DFT results

1. Zr2TiPt3GeSi2 in Imm2, No. 44, +2.25% shear strain between [010] and [001]: GGA-PBEsol static dielectric constant 21.6
2. In6Te5S in Cm, No. 8: PBEsol+D3(BJ) volume 32.3 Å³/atom
3. Ga4AsBi3 in I-42m, No. 121, on the lattice of Ga4AsSb3: GGA-PBEsol (remark: without LO-TO splitting) highest zone-center phonon frequency 258 cm-1
4. La3Zn2Ga in P4/mmm, No. 123, -1.5% biaxial strain in the (100) plane: r²SCAN density of states within about 0.2 eV of the Fermi level 1.029 states/eV per atom, energy relative to the unstrained cell 2.420 meV/atom, mean in-plane stress, positive in tension -0.979 GPa
5. ordered SnPbS0.5SeTe0.5 in Pmm2, No. 25: GGA-PBEsol highest zone-centre vibration of the computed cell 182.8 cm⁻¹
6. CaEuPdPtGe6 in Amm2, No. 38: GGA-PBEsol formation energy -0.64 eV/atom
7. TaMnIrAl in F-43m, +1.5% uniaxial strain along [111]: HSE calculated band gap 0.91 eV
8. Lu2SiSe in P4/mmm, No. 123: optB88-vdW (remark: doubtful: it includes the strain energy of another functional's geometry) formation energy -1.26 eV/atom
9. ordered MgSi0.5Sn0.5 in I4/mmm, No. 139: r²SCAN density 3.976 g/cm³, mean distance to the nearest neighbour 3.033 Å, lattice constant a 4.450 Å, lattice constant c 8.242 Å, mean distance from the Si site to its 12 nearest neighbours 3.071 Å
10. TiZr2S6 in C2/m, No. 12: vdW-DF2 hole mass (harmonic mean over directions) 0.847 m_e
11. ScZr2HgN in P4/mmm, No. 123: GGA-PBEsol lowest optical phonon at the zone centre (negative if imaginary) 104.0 cm⁻¹
12. FeCo2Ga in Fm-3m, No. 225, -1.5% uniaxial strain along [111]: CHGNet 0.3.0 (machine-learned potential) energy relative to the unstrained cell 1.633 meV/atom, uniaxial stress, positive in tension -3.043 GPa